compound; space group; case; functional; remark; E_surf [J/m^2]
RuIr2NiAl4; R-3m; (10-10) surface, 3.6 Å film; PBEsol; -; 2.6
WAs2; C2/m; (100) surface, 12.0 Å film; r²SCAN; doubtful: it includes the strain energy of another functional's geometry; 1.2
WGeSi; Cmmm; (010) surface, 8.1 Å film; r²SCAN; doubtful: it includes the strain energy of another functional's geometry; 1.9
NiCoPd; P3m1; (11-20) surface, 5.3 Å film; EAM (force field); -; 1.9
disodium selenate(0 1 0); Fddd; 7.8 Å thick film; MACE-MPA-0+D3(BJ) (machine-learned potential); -; 0.7
HfTiGe2(0 1 0); P2_1/m; 5.7 Å thick film; PBEsol; -; 1.7
MgPbSSe(11-20); R3m; 4.0 Å thick film; LDA; doubtful: it includes the strain energy of another functional's geometry; 0.4
TaW(0 1 0); Cmmm; 9.3 Å thick film; PBE; -; 2.7
stannite copper cadmium germanium selenide(1 0 0); -; 14.3 Å thick film; PBE; doubtful: it includes the strain energy of another functional's geometry; 0.7
γ-CuBr; F-43m; (110) surface, 6.1 Å film; LDA; -; 0.2
LaYSc2O6; Cm; (010) surface, 6.8 Å film; MACE-MPA-0 (machine-learned potential); -; 1.1
rock-salt sodium fluoride(0 0 1); Fm-3m; 11.7 Å thick film; PBE; -; 0.3
HfWN2(11-20); P-6m2; 7.4 Å thick film; PBE; -; 2.3
PtCoSi4(11-20); R-3m; 3.9 Å thick film; MACE-MPA-0 (machine-learned potential); -; 1.3
TiCrSb2(10-10); P-3m1; 7.0 Å thick film; PW91; doubtful: it includes the strain energy of another functional's geometry; 1.0
PtSeTe; P3m1; (11-20) surface, 9.8 Å film; PBEsol; -; 0.9